Q: What does DFT (PBEsol) give for the (100) CrHf₂N₄Ti surface [I4̄m2] (10.9-Å-thick slab)?
A: The total magnetic moment per atom is 0.31 μ_B/atom.

Q: What does DFT (PBEsol) give for the (101) Au₂Ti surface [I4/mmm] (9.5-Å-thick slab)?
A: The total magnetic moment per atom is 0.14 μ_B/atom.

Task: estimate the vdW-DF2 result for CoFe₂Ni [Pmmm].
Answer: total magnetic moment per atom 1.80 μ_B/atom

Q: What does BEEF-vdW give for the (100) Au₃Ni₄ surface [I4/mmm] (4.1-Å-thick slab)?
A: The total magnetic moment per atom is 0.41 μ_B/atom.

Task: estimate the hybrid DFT (HSE06) result for a sheet of FePd2O6 [P-31m] (2 layers).
Answer: total magnetic moment per atom 0.22 μ_B/atom

Task: estimate the DFT (r2SCAN) result for a (001) film of Ti2MoGe2Si4 (about 13 Å thick (on the ordered crystal's own axes), with Sn for the outermost Si).
Answer: total magnetic moment per atom 0.17 μ_B/atom

Q: What does HSE03 give for the (110) Mn₂S₄Ti surface [C2/m] (9.4-Å-thick slab)?
A: The total magnetic moment per atom is 1.33 μ_B/atom.

Q: What does rVV10+SOC give for a (0001)-oriented film of CoCu₄ (t_film ≈ 10 Å, surface ∥ parent {111}_cubic, outermost Cu → Ag)?
A: The total magnetic moment per atom is 0.30 μ_B/atom.

Task: estimate the BEEF-vdW result for the (110) CoGaNbRh surface [F4̄3m] (6.4-Å-thick slab).
Answer: total magnetic moment per atom 0.00 μ_B/atom

Task: estimate the DFT (r2SCAN) result for MnFeSn4 [I422].
Answer: total magnetic moment per atom 0.75 μ_B/atom

Task: estimate the HSEsol result for the (001) PuSb surface [Fm3̄m] (6.2-Å-thick slab).
Answer: total magnetic moment per atom 2.50 μ_B/atom

Q: What does BEEF-vdW give for the (100) Fe₇Ga₃ surface [C2/m] (12.7-Å-thick slab)?
A: The total magnetic moment per atom is 1.62 μ_B/atom.

Task: estimate the r²SCANh result for CsF₆Os [R3̄m].
Answer: total magnetic moment per atom 0.38 μ_B/atom

Task: estimate the HISS result for the (100) Ge₂NpPd₂ surface [I4/mmm] (4.1-Å-thick slab).
Answer: total magnetic moment per atom 0.84 μ_B/atom

Q: What does hybrid DFT (HSE06) give for the (100) BaCoO₃ surface [Cmcm] (8.5-Å-thick slab)?
A: The total magnetic moment per atom is 0.60 μ_B/atom.

Q: What does HSEsol give for the (010) Co₃Ge₃Ti₂W surface [Amm2] (10.5-Å-thick slab) (remark: doubtful: the cells may be in different spin or electronic states, so their differences needn't come from the stated change)?
A: The total magnetic moment per atom is 0.36 μ_B/atom.

Task: estimate the DFT (PBEsol) result for a (100)-oriented film of Co₂Ga₂Sr (roughly 10 Å in thickness, outermost Ga sites occupied by Sn).
Answer: total magnetic moment per atom 0.12 μ_B/atom

Q: What does hybrid DFT (HSE06) give for the (010) AgBaCrTe₃ surface [P2₁/m] (8.5-Å-thick slab)?
A: The total magnetic moment per atom is 0.50 μ_B/atom.

Q: What does DFT (PBEsol) give for the (100) Ga₂MnO₈W surface [Cmmm] (9.5-Å-thick slab)?
A: The total magnetic moment per atom is 0.25 μ_B/atom.

Task: estimate the HSE12 result for a (110)-oriented film of CrCs₂F₆ (roughly 13 Å in thickness, outermost F sites occupied by Br).
Answer: total magnetic moment per atom 0.26 μ_B/atom

Task: estimate the HSE03 result for the (100) stannite Cu₂FeS₄Sn surface (13.5-Å-thick slab) (remark: not the ground state).
Answer: total magnetic moment per atom 0.50 μ_B/atom

Task: estimate the SOGGA11 result for AgCoCu [P2/m].
Answer: total magnetic moment per atom 0.52 μ_B/atom

Q: What does DFT (PBEsol) give for the (110) Fe₂Mn₅ surface [C2/c] (7.9-Å-thick slab) (remark: doubtful)?
A: The total magnetic moment per atom is 0.22 μ_B/atom.

Q: What does hybrid DFT (HSE06) give for YCu2O4 [I41/a]?
A: The total magnetic moment per atom is 0.14 μ_B/atom.

Task: estimate the DFT (PBEsol) result for CrRu [Pm-3m].
Answer: total magnetic moment per atom 0.90 μ_B/atom

Task: estimate the DFT-LDA result for CoFe₁₀Pd [C2/m].
Answer: total magnetic moment per atom 2.27 μ_B/atom

Task: estimate the hybrid DFT (HSE06) result for the (001) surface of Co5Pt2 [C2/m] (17.1 Å film).
Answer: total magnetic moment per atom 1.57 μ_B/atom

Task: estimate the vdW-DF-cx result for CoNi5 [P2/m].
Answer: total magnetic moment per atom 0.79 μ_B/atom

Task: estimate the rVV10 result for TiRhCoSn [F-43m] (remark: not the ground state).
Answer: total magnetic moment per atom 0.48 μ_B/atom

Q: What does DFT (r2SCAN) give for the (110) CoFeMnPd surface [P4mm] (7.7-Å-thick slab)?
A: The total magnetic moment per atom is 2.29 μ_B/atom.

Q: What does DFT (r2SCAN) give for the (10-10) surface of Mn2Ge [P63/mmc] (7.1 Å film)?
A: The total magnetic moment per atom is 2.19 μ_B/atom.

Task: estimate the HSE12s result for the (110) Mn₂O₈Sn₃ surface [C2/m] (10.5-Å-thick slab).
Answer: total magnetic moment per atom 0.77 μ_B/atom